Calculated properties

Calculations on 3R-cuprous chromite with r2SCAN+U yield a B_0 of 170 GPa. When it is measured, the bulk modulus is 156 GPa (delafossite, powder, 298 K, 3rd-order Birch-Murnaghan fit, high-pressure XRD).

With r2SCAN meta-GGA, we obtain for half-Heusler ZrPtSn a B_0 of 146 GPa.

Calculations on praseodymium uranium nitride (PrUN2) (R-3m) with r2SCAN meta-GGA yield a B_0 of 159 GPa.

With r2SCAN meta-GGA, we obtain for AcTaO4 (I41/a) a B_0 of 111 GPa.

With r2SCAN meta-GGA, we obtain for Ni3(O2)4 (R-3) a B_0 of 145 GPa.

Calculations on Ti2ZnAl intermetallic (P4/mmm) with r2SCAN meta-GGA yield a B_0 of 116 GPa.

With r2SCAN+rVV10, we obtain for CoPtO2 (R-3m) a B_0 of 273 GPa.

With r2SCAN+U, we obtain for rhombohedral Fe-I boracite (Fe3B7O13I) a B_0 of 150 GPa.

Calculations on Ni2Ge3O8 (P21/c) with r2SCAN+U yield a B_0 of 120 GPa.

With r2SCAN meta-GGA, we obtain for copper aluminum chromium sulfide (CuAlCr4S8) (F-43m) a B_0 of 98 GPa.

Calculations on ordered Ba0.75Sr0.25O (Pm-3m) with r2SCAN meta-GGA yield a B_0 of 79 GPa.

With r2SCAN+rVV10, we obtain for sodium cadmium chloride (Na2CdCl4) (Pbam) a B_0 of 31 GPa.